compound; system; functional; remark; infrared band strength per cell for out-of-plane polarisation [km/mol]
α-cristobalite SiO2(101) with 4.9 single silanols per nm²; band of the umbrella of CH3 bonded to C (6 modes per cell) at the reacting site after the step O-H* + Hf(OiPr)4 → O-Hf(OiPr)3* + iPrOH, 1.6 nm² cell; r2SCAN+rVV10; "not checked against measurements; the product may have lower forms"; 22